At the r²SCAN level, the (010) surface of Ti2TaC3 [Pnma] shows a WF of 3.86 eV. At the r²SCAN level, DyTl(2 1 1) [Pm3̄m] shows a WF of 3.31 eV. According to r²SCAN, the (11-21) surface of Zr6O [P-31m] has a WF of 3.76 eV. At the r²SCAN level, the (101) surface of ScMgAl2 [P4/mmm] shows a WF of 3.68 eV. According to r²SCAN+rVV10, the (100) surface of TaNiB2 [Pnma] (no spin) has a WF of 4.41 eV. At the r²SCAN level, the (151) surface of Fe5Co [Cmmm] shows a WF of 4.44 eV. According to PBEsol, OZr₂(112̄2) [P312] has a WF of 3.51 eV. According to r²SCAN, the (10-12) surface of Hf2CuN [P63/mmc] has a WF of 3.37 eV. At the r²SCAN level, BaPtSn₃(1 0 0) [I4mm] shows a WF of 3.74 eV. According to r²SCAN+rVV10, Sc₆Te₂Zn(1 0 1) [Pnma] has a WF of 3.35 eV. According to r²SCAN, Ac₂BiO₂(1 0 1) [I4/mmm] has a WF of 3.47 eV. At the r²SCAN+rVV10 level, Hf₄NO(1 0 1) [P2/m] shows a WF of 3.64 eV. According to r²SCAN, HfNb₂Re(1 1 2) [Immm] has a WF of 4.48 eV. At the r²SCAN+rVV10 level, Ag₃BiSe₄(2 0 1̄) [C2/m] shows a WF of 5.41 eV. According to PBEsol, the (151) surface of Ta5Au [Cmmm] has a WF of 4.41 eV. At the PBEsol level, MnTa₂V₃(022̄1) [R3̄m] (treated as non-magnetic) shows a WF of 4.42 eV.